DFT results

| Compound | Symmetry | Case | Method | Remark | Result |
|---|---|---|---|---|---|
| Ca5VO6 | C2/m | -1% uniaxial strain along [010] | PBEsol | not the ground state | net moment 0.2 μB/atom |
| BeCuGaS3 | Cm | - | r2SCAN+SOC | - | mean electron mass 0.27 m_e |
| Li4Ta3NbO12 | Im-3m | - | vdW-DF2 | doubtful | hole mass (harmonic mean over directions) 1.765 m_e |
| ZrNb2ReS8 | P3m1 | (0001) in-plane biaxial strain of -0.8% | HSE06+D3(BJ) | - | net moment 0.1 μB/atom |